Calculated properties

non-crystalline InGaZnO4, O atom (bonded to 2 Ga and 1 Zn; 3.78 Å from the defect) at interstitial H (charge -1; as a hydroxyl; nearest metals Zn at 2.3 Å, In at 2.4 Å, Zn at 2.4 Å, Zn at 2.5 Å and Zn at 2.8 Å); r2SCAN (remark: not checked against measurements; a learned potential made the glass; it may ionize in a larger cell; metals trap two of the electrons, and in HSE06 such forms are almost never as stable as charge +1; includes a lasting rearrangement of the glass; without the cell's charged background, about 0.2 eV higher per unit of positive charge; with the core hole its sign may differ); O 1s binding energy shift in the initial-state approximation, relative to the O mean in the pristine film: 0.87 eV; initial-state O 1s core-level binding energy shift relative to the same atom in the defect-free structure: 0.18 eV